{"formula": "gas-phase reaction PMe2(OSiMe3) → PMe2 + OSiMe3", "xc": "a collision-limit estimate on r2SCAN-D4//PBE0-D3(BJ)", "remark": "not checked against measurements", "upper-limit estimate of log10(k_∞ / s⁻¹) at T = 200 °C": -23.2, "upper-limit estimate of log10(k_∞ / s⁻¹) at T = 300 °C": -15.7, "upper-limit estimate of log10(k_∞ / s⁻¹) at T = 400 °C": -10.4}
{"formula": "InGaZnO4 (amorphous)", "case": "Zn atom (bonded to 4 O; 2.78 Å from the defect) at interstitial H (charge -1; as a hydroxyl; nearest metals In at 2.6 Å, Zn at 2.6 Å, Ga at 2.7 Å, In at 2.7 Å and In at 2.7 Å)", "xc": "LAK on r2SCAN geometries", "remark": "such values missed their lab check; a learned potential made the glass; metals trap two of the electrons, and in HSE06 such forms are almost never as stable as charge +1", "electric quadrupole interaction constant C_Q(⁶⁷Zn) [MHz]": 21.9}
{"formula": "a free-standing (010) film of 6 cation layers cut from monoclinic (P21/c) HfO2", "case": "with 1 HF taken up on each face per 26 Å² cell", "xc": "r2SCAN+rVV10", "remark": "not checked against measurements; sensitive to the arrangement of H; the k-mesh can miss a band edge", "mean electron affinity χ of the two faces, referenced to the bulk conduction band minimum [eV]": 3.32}
{"formula": "MoF5", "sg": "C2/m", "xc": "RPBE//rev-vdW-DF2", "remark": "not checked against measurements; has imaginary modes; open d shells are described poorly without a U", "ΔE_f [eV atom⁻¹]": -2.4, "experiment": "formation enthalpy = -1387.4 kJ/mol (monoclinic, 298 K)"}
{"formula": "ZnO (zinc oxide)", "case": "arsenic atom occupying an oxygen lattice site, lowest-energy configuration for each charge state", "xc": "HSE06", "remark": "not checked against measurements", "minimum principal component of the elastic dipole tensor for q = 0 (positive = expansive) [eV]": 12.5, "intermediate eigenvalue of the elastic dipole tensor in charge state 0 (positive for lattice expansion) [eV]": 15.9, "largest principal value of the elastic dipole tensor in charge state 0 (positive for lattice expansion) [eV]": 16.7}
{"formula": "Pmmn Cu3Al(100) with one adsorbed H atom per cell", "case": "92 Å² surface cell, with the a axis shorter than b", "xc": "r2SCAN", "remark": "not checked against measurements", "k∥-conserving fraction of electron reflection": 0.84, "fraction of electrons reflected into a different band": 0.21}
{"formula": "reaction Mo((CH3)3CN)(N(CH3)2)* → Mo((CH3)3CN)* + N(CH3)2* on Mo(110)", "xc": "rev-vdW-DF2", "remark": "this method puts whole depositions too far uphill; a bond is so stretched that an adsorbate may be little more than its pieces; a ligand is bound by another atom than usual", "ΔE_rxn (species adsorbed separately) [eV]": -0.11}
{"formula": "Ga2O3 (amorphous)", "case": "Ga atom (neighbours O at 1.85, 1.85, 1.89 and 1.91 Å; nearest metal Ga at 2.99 Å; 4.38 Å from the defect) at an O vacancy (charge +1; the missing O was bonded to 3 Ga; nearest metals Ga at 1.8 Å, Ga at 1.9 Å, Ga at 2.6 Å, Ga at 3.1 Å and Ga at 3.5 Å)", "xc": "HSE06 on r2SCAN geometries", "remark": "a learned potential made the glass; this form is never the stable one in HSE06", "s-projected atomic spin population (PAW sphere) [electrons]": 0.004, "n_p↑ − n_p↓ within the atomic PAW sphere [electrons]": 0.004, "atomic d spin population ρ_d within the PAW radius [electrons]": 0.001}
{"formula": "reaction [Pt(OH)2(H2O)2](aq) ⇌ [Pt(OH)3(H2O)]⁻(aq) + H⁺(aq)", "xc": "r2SCAN-D4/SMD//B3LYP-D4 with no outer waters and a literature proton hydration energy", "remark": "the same calculation in ωB97M-V/SMD missed its lab check; the method's mean absolute error on like measurements is 4.0 log units", "dissociation constant (pKa, 25 °C)": 8.7}
{"formula": "AlCl3 adsorbed on Al-terminated θ-CuAl2(001) precovered with 8.2 Cl per nm²", "case": "1.46 nm² cell", "xc": "rev-vdW-DF2", "remark": "the surface itself rearranges; the layer rearranges into a higher form than its reference, and a lower one may exist; an adsorbed state may be short-lived", "Bader net charge Q_ads [e]": -1.05, "work-function difference between the surface with and without the adsorbate [eV]": 0.03, "highest-frequency harmonic mode of the adsorbate [cm⁻¹]": 517}
{"formula": "Al(CH3CH(CH2)CH3)F adsorbed on Al-terminated RuAl(100)", "xc": "rev-vdW-DF2", "Bader net charge Q_ads [e]": 0.23, "ΔΦ_ads at an area of 1.07 nm² per adsorbate [eV]": 0.00, "highest-frequency harmonic mode of the adsorbate [cm⁻¹]": 2999}
{"formula": "CuCl(110) slab", "case": "reaction Cu* + Cl* + CNCH3(g) → Cu vacancy + CuCl(CNCH3)(g) at a top Cu atom (originally bonded to 3 Cl), 1.60 nm² slab cell", "xc": "RPBE//r2SCAN+rVV10", "remark": "not checked against measurements; the whole slab distorted, so it may not be the real surface", "net reaction energy per atom removed [eV]": -0.65}
{"formula": "the gas-phase reaction Ag(NEt2) → AgH + EtN=CHMe", "xc": "transition-state theory on ωB97M(2)//PBE0-D3(BJ)", "remark": "not checked against measurements", "lg(k∞/s⁻¹) at T = 200 °C": -3.1, "lg(k∞/s⁻¹) at T = 300 °C": -0.2, "lg(k∞/s⁻¹) at T = 400 °C": 1.9}
{"formula": "a 4-atom Rh cluster on bare α-Al2O3(0001)", "case": "unreacted with the surface", "xc": "PBEsol", "remark": "the same calculation in r2SCAN+rVV10 missed its lab check; the flat form isn't level", "energy of the heaped or upright form less the flat-lying form [eV]": 0.61}
{"formula": "HfO2, tetragonal, S.G. P42/nmc, 6.25% of cation sites occupied by Sn", "case": "-2% biaxial strain relative to the polar phase's (001) plane, lowest-energy orientation for this phase, one Hf30Sn2O64 SQS cell", "xc": "r2SCAN+rVV10", "remark": "the tetragonal cell is distorted, and is tetragonal only on average", "density [g/cc]": 10.381, "effective IR-active phonon frequency [cm⁻¹]": 245}
{"formula": "layered hexagonal GaN alloyed with Gd (50% of the cation sublattice), flat layers imposed", "case": "fully relaxed, single Ga24Gd24N48 SQS", "xc": "PBEsol", "remark": "not checked against measurements", "cell length a [Å]": 3.690, "unit-cell parameter c [Å]": 4.899}
{"formula": "a free-standing (100) film of 6 cation layers cut from polar orthorhombic (Pca21) Hf0.5Zr0.5O2", "case": "polar axis c, Hf and Zr in alternate planes, in-plane lattice relaxed, with areas as cut, bare, faces named by its polarization as cut", "xc": "r2SCAN on r2SCAN+rVV10 geometries", "remark": "not checked against measurements", "energy of the parent bulk crystal relative to the bulk monoclinic (P21/c) phase [meV per cation]": 54.6}
{"formula": "gaseous HNEtMe", "case": "name: ethylmethylamine", "xc": "ωB97M-V//ωB97X-D3(BJ)", "vertical ionization energy [eV]": 8.80, "adiabatic ionization potential [eV]": 8.05}
{"formula": "otherwise clean Si(001)-2×1 with one P atom replacing the atom at the nearest equivalent top site not bonded to the site", "case": "reaction SiH2Cl* → SiH2* + Cl* (decomposition of an adsorbed fragment; the group's Cl moves to a surface Si atom that is three or more bonds from its site, and its Si atom bonds to a surface Si atom that is two bonds from its site) at the two atoms of one dimer (Si-SiH2Cl and Si-Cl), in-plane supercell area 2.36 nm²", "xc": "transition-state theory on r2SCAN+rVV10", "remark": "this method missed its lab check on barriers; a state with two lone dangling bonds may have a lower, spin-polarized form", "log10 k_IS→TS (k in s⁻¹, IS = start of the path) at 400 °C": 7.6, "log10 k_IS→TS (k in s⁻¹, IS = start of the path) at 600 °C": 8.6, "log10 k_IS→TS (k in s⁻¹, IS = start of the path) at 800 °C": 9.2, "log10 k_IS→TS (k in s⁻¹, IS = start of the path) at 1000 °C": 9.7}
{"formula": "gaseous nPr", "case": "name: propyl radical", "xc": "r2SCAN-D4//ωB97X-D3(BJ)", "remark": "not checked against measurements", "vertical ionization energy [eV]": 8.49, "adiabatic ionization potential with rearrangement of the cation [eV]": 7.25}
{"formula": "a-SiO2 (1.4 free OH nm⁻²)", "case": "etch step (*O)3SiF + HCl(g) → (*O)2SiClF + *OH (HCl breaking the Si-O back bond), Si center, neighbors before reaction F (1.58 Å), O (1.62 Å), O (1.64 Å) and O (1.66 Å), scission of the 1.66 Å bond, 1.45 nm² cell", "xc": "transition-state theory on HSE06-D3(BJ)//r2SCAN+rVV10 with a CCSD(T) cluster correction", "remark": "r2SCAN+rVV10 missed its lab check on barriers; one patch of a glass that a learned potential made; one site of one small amorphous model; the surface is metastable, as it has a lower form", "log₁₀[r(1 Torr, 25 °C)/s⁻¹] for reaction from the gas phase (r per free site)": -11.8, "log₁₀[r(1 Torr, 250 °C)/s⁻¹] for reaction from the gas phase (r per free site)": -5.8, "log₁₀[r(1 Torr, 600 °C)/s⁻¹] for reaction from the gas phase (r per free site)": -2.5, "log10(k/s⁻¹) for barrier crossing from the adsorbed state at 25 °C": -6.8, "log10(k/s⁻¹) for barrier crossing from the adsorbed state at 250 °C": 1.0, "log10(k/s⁻¹) for barrier crossing from the adsorbed state at 600 °C": 5.1}
{"formula": "wurtzite BeO", "sg": "P63mc", "case": "Ti on Be's site", "xc": "r2SCAN with HSE06 band edges", "remark": "less sure for a partly filled d or f shell; the host's gap may be too narrow; this method missed its lab check", "double donor level (+2/+1) above E_v [eV]": 3.70, "double donor level (+2/+1) below E_c [eV]": 5.87, "donor level (+1/0) above E_v [eV]": 5.57, "donor level (+1/0) below E_c [eV]": 4.00, "acceptor level (0/-1) above E_v [eV]": 8.23, "acceptor level (0/-1) below E_c [eV]": 1.34}
{"formula": "LaF3(0001) slab", "case": "ligand transfer F* + SiBr4 → Br* + SiFBr3, which hands Br to a top La atom (originally bonded to 9 F), 1.33 nm² slab cell", "xc": "ωB97M-V//r2SCAN+rVV10", "remark": "not checked against measurements", "adsorption energy before reaction (negative if bound) [eV]": -0.71, "E_rxn, isolated reactants to isolated products [eV]": -0.83, "ΔE_rxn (separated reactants → adsorbed products, before desorption) [eV]": -1.55, "energy change on desorption of the gaseous product [eV]": 0.72}
{"formula": "(100)-oriented 180° domain boundary in polar orthorhombic Hf0.75Ce0.25O2, space group Pca2_1", "case": "with the tetragonal pattern kept and the polar layers shifted by half a cell, cations ordered with one Ce in each 12-atom cell", "xc": "r2SCAN", "remark": "not checked against measurements", "ΔP across the wall (O staying in its cation tetrahedron) [μC cm⁻²]": 92.6}
{"formula": "one He atom on free-standing graphene with a six-atom hole (one ring) whose 6 rim atoms are replaced by O", "xc": "transition-state theory on RPBE-D3(0) on r2SCAN+rVV10 geometries", "remark": "not checked against measurements; rough, by a factor of ten or more; no tunnelling", "log10(rate/s⁻¹) for single-pore barrier crossing from the gas (p = 1 bar, T = 25 °C)": 7.6, "log10(rate/s⁻¹) for single-pore barrier crossing from the gas (p = 1 bar, T = 400 °C)": 7.8}
{"formula": "tetragonal Ti-Al compound TiAl3", "sg": "I4/mmm", "case": "germanium atom occupying a titanium lattice site", "xc": "optB86b-vdW on r2SCAN geometries", "remark": "not checked against measurements", "Ge impurity formation energy, referenced to bulk Ge and bulk Ti [eV]": 2.61}
{"formula": "bare Ru(0001) slab", "case": "reaction Ti(NMe2)4 → C8H23N4Ti* + H* (by C-H scission; Ti(NMe2)4 = tetrakis(dimethylamido)titanium) at a full inhibitor layer of (dimethylamino)trimethylsilane (bound by SiMe3(NMe2) → SiC5H14N* + ½ H2; 1.9 per nm²), 1.57 nm² supercell, gas pressure 10 Pa", "xc": "transition-state theory on optB88-vdW//r2SCAN+rVV10", "remark": "not checked against measurements; the inhibitors move aside, over an unknown barrier; with estimated vibrations", "Arrhenius activation energy of the reaction from the adsorbed state at 250 °C [eV]": 1.26, "common logarithm of the forward reaction rate coefficient (per second, from the adsorbed state) at 250 °C": -4.0, "base-10 logarithm of the reverse rate coefficient in s⁻¹ at 250 °C": 7.8, "log10 of the reactive sticking probability at 250 °C": -15.9}
{"formula": "an isolated pair of neutral Ne atoms", "case": "lowest electronic state found, classical scattering by the repulsive part of the potential, by centre-of-mass energy", "xc": "scalar-relativistic MP2", "remark": "the same calculation in r2SCAN missed its lab check on noble gases' repulsion below 80 eV", "momentum transfer cross-section σ_mt at a collision energy of 100 eV [Å²]": 2.06, "momentum transfer cross-section σ_mt at a collision energy of 300 eV [Å²]": 0.957, "momentum transfer cross-section σ_mt at a collision energy of 1000 eV [Å²]": 0.412, "momentum transfer cross-section σ_mt at a collision energy of 3000 eV [Å²]": 0.158}
{"formula": "single Mo adatom on a free-standing pristine GaS monolayer", "case": "at the saddle point for penetration through the sheet", "xc": "r2SCAN+rVV10", "remark": "the top is a crossing of two electronic states; the highest hop lies on one face, not in the crossing", "vertical distance from the sheet midplane [Å]": 3.83, "net Bader charge of Mo [e]": 0.64, "nearest-neighbour Mo–Ga distance [Å]": 2.62, "nearest-neighbour Mo–S distance [Å]": 2.64, "ΔE_def(sheet) [eV]": 0.16}
{"formula": "a free-standing (110) film of 4 cation layers cut from tetragonal (P42/nmc) ZrO2", "case": "indexed on a 3.6 × 3.6 × 5.2 Å cell, with 2 H2O taken up on each face per 26 Å² cell", "xc": "r2SCAN+rVV10", "remark": "not checked against measurements", "excess energy over the bulk monoclinic (P21/c) polymorph and free H2O molecules at 0 K [meV per cation]": -33.2, "energy of the parent bulk crystal relative to the bulk monoclinic (P21/c) phase [meV per cation]": 60.9}
{"formula": "gas-phase ligand exchange Ru(Me-amd)2(CO)2 + Si2H6 → RuH(Me-amd)(CO)2 + CH3NC(CH3)N(CH3)SiH2SiH3", "case": "Me-amd: N,N'-dimethylacetamidinate", "xc": "ωB97X-D3(BJ)", "entropy change at 298 K and 1 bar from the separated reactants to the singlet activated complex of step 2 of 2 [J/(mol K)]": -229.7, "ZPE(TS) − ΣZPE(separated reactants) for step 2 of 2 on the singlet path [kJ mol⁻¹]": 13.7}
{"formula": "B2H6 adsorbed on Si(100)-(2×1), with one Cl on each dimer atom", "case": "coverage 0.85 per nm², intact", "xc": "RPBE-D3//r2SCAN+rVV10", "remark": "not checked against measurements", "E_ad (negative values indicate attraction to the surface) [eV]": -0.17}